monoclinic Al2 Se1 Te2 [Cc], zinc substituting for aluminum (Zn_Al) | the study of a defect (r2SCAN+rVV10, against HSE06's band edges, with one trapped carrier's self-interaction removed) | E_form (mid-gap Fermi level, growth conditions favoring the defect): 0.42 eV
NaMg6AlGe3O13(OH)F [P-1] | DFT (r2SCAN) | volume per atom: 11 Å3/atom